First-principles data

*SiH2F → *SiH2 + *F over Mo(111) | RPBE//rev-vdW-DF2 (remark: not checked against measurements) | reaction energy (each species adsorbed separately): -0.29 eV
gas-phase reaction AsH2Me → AsH + CH4 | transition-state theory on PBE0-D3(BJ) (remark: not checked against measurements; the products need a change of spin) | log10 of the high-pressure rate constant in s⁻¹ (200 °C): -9.0 | log10 of the high-pressure rate constant in s⁻¹ (300 °C): -5.0 | log10 of the high-pressure rate constant in s⁻¹ (400 °C): -2.3
p(2×2) asymmetric-dimer reconstruction of clean Si(100), C atom (bonded to 3 H and N; one of 3 alike) of intact adsorbed NMe3, adsorption density 0.85 nm⁻² | HSE06 ΔSCF on r2SCAN+rVV10 geometries | core-level C 1s binding energy (from the vacuum level of the adsorbate-free surface, calibrated to one measured line): 291.25 eV
Si2N2O in Cmc2_1, defect pair of an O vacancy and a substitutional C impurity at the N site, charge 0, spin 1/2, about C1 symmetry, nucleus: Si with 1 O at 1.63 Å, 2 N at 1.72 to 1.73 Å and 1 C at 1.81 Å, 1.81 Å from the atom with the most spin | HSE06 (remark: the isotropic part lacks core polarization) | isotropic ²⁹Si hyperfine coupling a: 35.2 MHz | axial ²⁹Si hyperfine coupling b (A∥ = a + 2b): -1.23 MHz
CH2NH2/Ru(10-11) | rev-vdW-DF2 | shortest bond from adsorbate C to surface Ru: 2.17 Å | shortest bond from adsorbate H to surface Ru: 2.01 Å | shortest bond from adsorbate N to surface Ru: 2.14 Å | longest C-H bond length within the adsorbate: 1.14 Å | C-N bond length within the adsorbate: 1.48 Å | N-H bond length within the adsorbate: 1.02 Å
the reaction RuCl2* → RuCl* + Cl* on Al-terminated RuAl(100) | harmonic transition-state theory on r2SCAN+rVV10//rev-vdW-DF2 (remark: the same calculation in rev-vdW-DF2 missed its lab check on barriers) | log10 of the forward rate constant in s⁻¹ (200 °C): 7.6 | log10 of the forward rate constant in s⁻¹ (300 °C): 8.5 | log10 of the forward rate constant in s⁻¹ (400 °C): 9.1 | log10 of the backward rate constant in s⁻¹ (300 °C, per site at unit coverages): 4.9
amorphous mixed oxide of indium, gallium and zinc in the atomic proportions 4:1:1, O atom (bonded to 4 In; to 3 In without the defect; 2.97 Å from the defect) at interstitial H (charge -1; as H on metal; nearest metals Zn at 1.8 Å, In at 1.8 Å, In at 2.8 Å, Ga at 2.9 Å and In at 3.0 Å) | HSE06 on r2SCAN geometries (remark: such values missed their lab check; a learned potential made the glass; usually not the lowest form at this charge) | quadrupole coupling C_Q of ¹⁷O: 5.39 MHz
Zr5Sb4 in P63/mcm, r2SCAN structure | HSE06 | ballistic conductance per area (across the (0001) plane): 0.491 ×10¹⁵ S/m² | ballistic conductance per area (across the (10-10) plane): 0.305 ×10¹⁵ S/m² | ballistic conductance per area (across the (11-20) plane): 0.308 ×10¹⁵ S/m² | ballistic conductance per area (across the (10-11) plane): 0.446 ×10¹⁵ S/m²